DFT results

[hybrid DFT (HSE06)] GeSi7C2 (Cm): computed energy gap = 0.00 eV
[DFT (PBEsol)] Mg4Pt2PdAu (R-3m), (10-10) surface, 3.9 Å film (remark: doubtful): density of states within about 0.2 eV of the Fermi energy = 0.329 states/eV per atom
[vdW-DF-cx] HgZn5Se3Te3 (Cm), point defect Vac_Se× (next to 2 Hg and 2 Zn), 36-atom supercell, referenced to the pure elements (remark: doubtful: it includes the strain energy of another functional's geometry): formation energy = 2.65 eV
[PBE0] LiInW2O8 (C2/c), neutral W vacancy, 48-atom cell: computed largest eigenvalue gap in the neighborhood of the Fermi level = 4.384 eV, computed highest occupied to lowest unoccupied eigenvalue gap = 4.384 eV
[PBEsol+SOC] Ca2SnO4 (Pbam), point defect Rh_Sn, 1 out of 4: M_tot per cell = 0.978 μ_B, maximum spin magnetic moment on a single atom = 0.604 μ_B, maximum absolute m_orb over all atomic sites = 0.060 μ_B
[DFT (r2SCAN)] ScPdNiSi3 (C2/m), point defect Pt_Pd, 1 out of 8: density of states within about 0.4 eV of the Fermi energy = 0.360 states/eV per atom
[HISS] LaTiP2O8 (C2): computed highest occupied to lowest unoccupied eigenvalue gap = 4.716 eV, maximum spin magnetic moment on a single atom = 0.767 μ_B
[EAM (force field)] Fe4Pd2Pt3 (Fmm2): bulk modulus B = 211 GPa
[MACE-MPA-0 (machine-learned potential)] Hf4NbN4 (I4/m): bulk modulus B = 248 GPa
[DFT (r2SCAN)] La4Sn2O (I4/mmm): mean atomic volume = 29.9 Å³/atom
[DFT (r2SCAN)] Ge6STe5 (P1), point defect P_Te (site 4 of 5), 1 out of 10: lattice constant a = 4.047 Å, unit-cell parameter b = 7.801 Å, cell parameter along the c axis = 10.73 Å, mean distance between the dopant and its 6 nearest neighbours = 2.889 Å, lattice volume change on a per-atom basis = -3.144 %
[BEEF-vdW] Rh4NiZnIn2 (P4/mmm), Hg substituting for Zn, 1 in 4: density of states within about 0.4 eV of the Fermi energy = 0.692 states/eV per atom, near-E_F spin polarization = -38.92 %, M_tot per cell = 7.762 μ_B, maximum spin magnetic moment on a single atom = 0.905 μ_B
[hybrid DFT (HSE06)] TaPt(110) (P4/nmm), 11.8 Å thick (remark: doubtful: it includes the strain energy of another functional's geometry): surface formation energy = 2.24 J/m^2
[MACE-MPA-0 (machine-learned potential)] Mg4La4N4S3O (Cm): Hill-averaged shear modulus G_H = 16.96 GPa, aggregate Young's modulus Y (VRH) = 45.20 GPa, maximum zone-centre phonon frequency ω_max of the modelled cell = 499.8 cm⁻¹, ν (Hill average) = 0.333, longitudinal sound velocity v_l (polycrystalline) = 3.933 km/s, transverse elastic wave velocity in the polycrystal = 1.970 km/s
[DFT (PBEsol)] Ag4Zn2Ga5 (C2/m), (110) surface, 8.7 Å film: electron work function = 4.27 eV
[r2SCAN+D3(BJ)] GaAlSe3 (Cmc21), two-dimensional structure, 3 layers thick: cleavage energy E_cl = 0.32 J/m^2
[MGGAC] SrIrZnO5 (C2/c), point defect Ir_Zn×, supercell size: 32 atoms: density of states within about 0.4 eV of the Fermi energy = 0.246 states/eV per atom, near-E_F spin polarization = -63.52 %, M_tot per cell = 9 μ_B, maximum spin magnetic moment on a single atom = 1.293 μ_B
[optB88-vdW] La2AsSe(110) (P4/mmm), 9.1 Å thick (remark: doubtful): electron work function = 3.01 eV
[HSE12s] V2MoS6 (C2/m), two-dimensional structure, 2 layers thick: electron work function = 5.82 eV
[BEEF-vdW] Cd5HgSe6 (R3), point defect Bi_Se (site 3 of 4), 1 out of 12 (remark: doubtful: the moment doesn't fit the electron count, so bands are partly filled on this k-mesh): M_tot per cell = 0.751 μ_B, maximum spin magnetic moment on a single atom = 0.203 μ_B
[MS2] Ga2Al4P3As3 (P3m1), point defect Ge_Ga (site 1 of 2), 1 out of 8 (remark: doubtful: the moment doesn't fit the electron count, so bands are partly filled on this k-mesh): M_tot per cell = 0.569 μ_B, maximum spin magnetic moment on a single atom = 0.061 μ_B
[PBEsol+DMFT] Mg2In3MnS8 (R-3m), Ca substituting for Mg, 1 in 4: max. long-lived d moment (PM state) = 4.542 μ_B, highest instantaneous on-site magnetic moment of the d electrons = 4.582 μ_B
[DFT-LDA] AuInSn(110) (F-43m), 7.0 Å thick: density of states within about 0.2 eV of the Fermi energy = 0.604 states/eV per atom
[DFT (PBEsol)] 8H-SiC (P63mc): computed largest eigenvalue gap in the neighborhood of the Fermi level = 1.655 eV, computed highest occupied to lowest unoccupied eigenvalue gap = 1.655 eV; vs experiment: band gap = 2.86 eV (8H, indirect, exciton gap)
[EV93] LaAg8Zn4 (I4/mmm), point defect Mg_Ag (12-fold site), x_Mg = 12.5%: density of states within about 0.4 eV of the Fermi energy = 0.399 states/eV per atom
[hybrid DFT (HSE06)] MgRhF6 (R-3): computed highest occupied to lowest unoccupied eigenvalue gap = 2.179 eV, maximum spin magnetic moment on a single atom = 0.791 μ_B
[DFT (r2SCAN)] Pb5CdS3Se3 (Pmm2), Cl substituting for S (site 1 of 3), 1 in 6: computed largest eigenvalue gap in the neighborhood of the Fermi level = 0.608 eV, computed highest occupied to lowest unoccupied eigenvalue gap = 0.000 eV
[r2SCAN+D3(BJ)] ScIn4GaN6 (Cm), point defect Vac_In× (site 1 of 4), supercell size: 36 atoms: M_tot per cell = 3 μ_B, maximum spin magnetic moment on a single atom = 0.699 μ_B
[hybrid DFT (HSE06)] Gd7O12 (R-3), S substituting for O (3-fold site), 1 in 24: computed largest eigenvalue gap in the neighborhood of the Fermi level = 4.584 eV, computed highest occupied to lowest unoccupied eigenvalue gap = 4.584 eV, M_tot per cell = 98 μ_B, maximum spin magnetic moment on a single atom = 6.933 μ_B
[DFT (PBEsol)] MgZn3W4O16 (C2): E_f = -2.13 eV per atom
[HISS] Pt2NiSi4(11-20) (R-3m), 5.7 Å thick: density of states within about 0.2 eV of the Fermi energy = 0.286 states/eV per atom
[DFT (r2SCAN)] Hf6In2S(111) (Fm-3m), 15.8 Å thick: electron work function = 4.03 eV